Computed values

formula  space group  system  theory  remark  substitution energy E<sub>sub</sub> [eV]
Hf<sub>4</sub>GaSnN<sub>2</sub>  P-6m2  Nb atom occupying a Hf lattice site (site 2 of 2), 1 in every 16 substituted  HSE06  -  0.81
ordered LaP<sub>0.75</sub>Sb<sub>0.25</sub>  Pmmm  Ge atom occupying a P lattice site (site 2 of 2), 1 in every 12 substituted  HSE06  doubtful: it includes the strain energy of another functional's geometry  2.34
C11b Ti<sub>2</sub>Pd  -  Pt atom occupying a Ti lattice site, 1 in every 18 substituted  r2SCAN  -  -0.50
Sr<sub>2</sub>GaTaO<sub>6</sub>  Fm-3m  P atom occupying an O lattice site, 1 in every 18 substituted  PBEsol  doubtful: the cell isn't fully relaxed  7.24
NiAs-type BaO  P63/mmc  Ti substituting for Ba, 1 in 18  vdW-DF3-opt1  doubtful: it includes the strain energy of another functional's geometry  2.03
Na<sub>3</sub>TaS<sub>4</sub>  I-42m  Nb atom occupying a Ta lattice site, 1 in every 5 substituted  HSE06  -  0.28
Ruddlesden-Popper Sr<sub>3</sub>Mn<sub>2</sub>O<sub>7</sub>  -  Re atom occupying a Mn lattice site, 1 in every 8 substituted  PBEsol  not the ground state  -0.38
V5B2Ge  Fmmm  Ga substituting for Ge, 1 in 4  GAM  -  1.02